Calculated properties

Formula & Symmetry & Case & Method & Remark & Result \\
\hline
MgCu3S2Te2 & C2 & - & TM & doubtful: it includes the strain energy of another functional's geometry & energy of formation -0.3 eV/atom \\
Sr6In2NF & Fm-3m & Sn substituting for In, 1 in 8 & DFT-HSE06 & doubtful & density of states within about 0.4 eV of the Fermi level 0.481 states/eV per atom \\
AlInB2N4 & Pmm2 & - & DFT-r2SCAN & - & lattice constant a 2.865 Å; lattice constant b 5.787 Å; lattice constant c 4.357 Å \\
Pt3Rh & I4/mmm & - & DFT-r2SCAN & - & lattice constant a 3.904 Å; lattice constant c 7.821 Å; density 19.18 g/cm³; mean distance to the nearest neighbour 2.760 Å; shortest distance between two atoms 2.760 Å \\
AuSb & Fm-3m & (110) surface, 8.0 Å film & DFT-r2SCAN & - & mean distance to the nearest neighbour 2.778 Å; distance between the film's outermost nuclei 5.911 Å; shortest distance between two atoms 2.736 Å \\
Ba2Ag & P-3m1 & (10-10) surface, 4.1 Å film & TM & - & density of states within about 0.2 eV of the Fermi level 2.003 states/eV per atom \\
Zn5Mg3S5Se3 & Pm & Cu(Zn) (site 4 of 5), 1 in 10 & DFT-r2SCAN & - & lattice constant a 6.840 Å; lattice constant b 3.932 Å; lattice constant c 12.97 Å; mean distance from the doped site to its 4 nearest neighbours 2.382 Å; change in volume per atom -0.638 % \\
Cr2Mo & P63/mmc & - & DFT-r2SCAN & - & lattice constant a 4.782 Å; lattice constant c 7.845 Å; density 8.549 g/cm³; mean distance to the nearest neighbour 2.485 Å; shortest distance between two atoms 2.347 Å \\
Nb4Ta2As3P3 & C2 & Ge(P) (next to 3 Nb and 3 Ta), 1 in 9 & DFT-r2SCAN & - & lattice constant a 4.814 Å; lattice constant b 11.59 Å; lattice constant c 7.588 Å; mean distance from the doped site to its 6 nearest neighbours 2.612 Å; change in volume per atom 0.549 % \\
Ca3LaZn8 & P3 & - & DFT-r2SCAN & - & density of states within about 0.4 eV of the Fermi level 0.458 states/eV per atom \\
Ni2CuV18P3 & P3 & - & r2SCAN+rVV10 & - & density of states within about 0.4 eV of the Fermi level 1.034 states/eV per atom \\
LuHOSe(010) slab & P21/m & 7.8 Å film & SCAN & - & calculated smallest direct gap 3.244 eV \\
ZnIr7 & Fm-3m & v(Zn)^{×}, 32-atom cell & HISS & - & density of states within about 0.4 eV of the Fermi level 0.560 states/eV per atom \\
PtCo5Mn6 & Immm & - & DFT-r2SCAN & - & density of states within about 0.4 eV of the Fermi level 0.734 states/eV per atom; spin polarisation near the Fermi level 61.26 %; largest spin moment on one atom 3.278 μB \\
Al2CuYb & C2/m & v(Cu)^{×} (site 2 of 2), 36-atom cell & DFT-PBEsol & doubtful: the average over energy may be far from the value at the Fermi level itself, and can even change the other way & density of states within about 0.4 eV of the Fermi level 2.662 states/eV per atom \\
Co4SrBaO6 & C2/m & - & HISS & - & largest spin moment on one atom 0.921 μB \\
Ru2B3 & P63/mmc & Ga(B) (3-fold site), 4.17% Ga & BEEF-vdW & - & density of states within about 0.4 eV of the Fermi level 0.229 states/eV per atom \\
Hf2AgLi3Ba4S10 & P1 & - & DFT-r2SCAN & - & mean electron mass 0.50 m_e \\
AlSr(11-20) slab & R-3m & 4.5 Å film & r2SCAN+rVV10 & - & surface energy 0.8 J/m2 \\
Ni3Pt2Co & P3m1 & - & DFT-PBEsol & - & bulk modulus 244 GPa \\
HgLiCsSe2 & I-4m2 & - & DFT-PBEsol & - & mean electron mass 0.14 m_e \\
In6Al2N5P3 & P1 & - & DFT-r2SCAN & - & density of states within about 0.4 eV of the Fermi level 0.028 states/eV per atom \\
MnPt3O8 & R-3m & sheet, 1 layer & GAM & not the ground state & largest spin moment on one atom 3.185 μB \\
CdZnGe2O6 & C2/c & - & SevenNet-0 (machine-learned potential) & - & energy of formation -1.5 eV/atom \\
In2Ni2Sr & C2/m & - & DFT-HSE06 & doubtful: it includes the strain energy of another functional's geometry & energy of formation -0.3 eV/atom \\
Ga2AuBa & Cmcm & - & WC & doubtful: it includes the strain energy of another functional's geometry & energy of formation -0.6 eV/atom \\
NbTiHf3N5 & R3m & Hf(Nb)^{×}, 40-atom cell & r2SCAN+D3(BJ) & - & density of states within about 0.4 eV of the Fermi level 0.326 states/eV per atom \\
Ta3VTi2Ge3 & Amm2 & - & DFT (LDA) & - & density of states within about 0.4 eV of the Fermi level 0.819 states/eV per atom \\
CuHf2Bi3 & P-4m2 & Ge substituting for Bi (8-fold site), 1 in 12 & MS1 & doubtful: it includes the strain energy of another functional's geometry & substitution energy 0.0 eV \\
InSb & - & Mo(In), 1 in 16 & DFT-PBEsol & - & net spin moment of the cell 1.074 μB; largest spin moment on one atom 0.636 μB \\
CdCu2GeS3Se(010) slab & Cm & 11.7 Å film & PET-OMAD-S (machine-learned potential) & - & surface energy 0.6 J/m2 \\
Pt2KCsO4 & Amm2 & - & DFT-HSE06 & - & calculated band gap 0.0 eV \\